Simulation summary

- monoclinic Sr2Pd2Sb [C2/c]: r2SCAN+rVV10 volume 25 Å³ per atom
- hexagonal Ti4ZnSnN2 [P-6m2]: r²SCAN volume 14 Å³ per atom
- monoclinic Li2LaNpTe4 [P2/m]: r2SCAN+rVV10 volume 31 Å³ per atom
- monoclinic C8H20N6S2 [Cc]: r2SCAN+rVV10 volume 9 Å³ per atom
- tetragonal TlCrBr2F [P4/mmm]: r2SCAN+U+rVV10 volume 23 Å³ per atom
- trigonal BiAlTeO6 [P-31c]: r²SCAN volume 12 Å³ per atom
- orthorhombic Ta6CrFe5 [Cmmm]: r²SCAN volume 14 Å³ per atom
- Ti3Ni2RhGa3 [P-62m]: r²SCAN volume 14 Å³ per atom
- orthorhombic SrScNi10 [Pmmm]: r²SCAN volume 13 Å³ per atom
- C6H4KNO3 [P21/c]: r2SCAN+rVV10 volume 11 Å³ per atom
- monoclinic SrAs2S4 [Cc]: r2SCAN+rVV10 volume 25 Å³ per atom
- Hf2AgZn16 [R3m]: r²SCAN volume 15 Å³ per atom